{"formula": "CoCu₂O₃", "sg": "Pmmn", "xc": "r2SCAN+U", "highest phonon frequency [cm-1]": 589, "highest longitudinal phonon frequency at gamma [cm-1]": 589, "mean phonon frequency [cm-1]": 306, "Debye temperature of the mean phonon frequency [K]": 586, "widest phonon gap [cm-1]": 0, "zero point energy [meV/atom]": 56.8}
{"formula": "BiScTe₃", "sg": "R3m", "xc": "r2SCAN and r2SCAN+rVV10", "highest polar longitudinal frequency [cm-1]": 243}
{"formula": "Cd₂HgTe₃", "sg": "Cc", "xc": "r2SCAN+rVV10", "remark": "without LO-TO splitting", "highest zone-center phonon frequency [cm⁻¹]": 155}
{"formula": "KSmTe₂", "sg": "R3̄m", "xc": "r2SCAN+rVV10", "remark": "without LO-TO splitting", "highest zone-center phonon frequency [cm⁻¹]": 151}
{"formula": "Ba₅O₂P₂", "sg": "Ima2", "xc": "r2SCAN+rVV10 and r2SCAN", "strongest infrared line [cm-1]": 164, "strongest infrared line's intensity [km/mol]": 1149, "total infrared intensity [km/mol]": 5853, "highest polar longitudinal frequency [cm-1]": 392}
{"formula": "Ba₂CrO₆Ta", "sg": "Fm3̄m", "xc": "r2SCAN+U", "mean on site force constant (Ba) [N/m]": 135, "mean on site force constant (Cr) [N/m]": 290, "mean on site force constant (Ta) [N/m]": 473, "mean on site force constant (O) [N/m]": 186}
{"formula": "O₁₅P₄SiY₂", "sg": "P2₁2₁2", "case": "free carriers (electrons)", "xc": "r2SCAN+SOC", "Seebeck coefficient at 900 K (doping 1e+18 per cm³) [μV/K]": -558, "Seebeck coefficient at 900 K (doping 1e+19 per cm³) [μV/K]": -361, "Seebeck coefficient at 900 K (doping 1e+20 per cm³) [μV/K]": -175, "Seebeck coefficient at 900 K (doping 1e+21 per cm³) [μV/K]": -36}
{"formula": "CuMgP₂Y", "sg": "P3m1", "xc": "HSE06+SOC", "undoped Seebeck coefficient with scattering by density of states (600 K) [μV/K]": 447, "undoped Seebeck coefficient with scattering by density of states (900 K) [μV/K]": 314}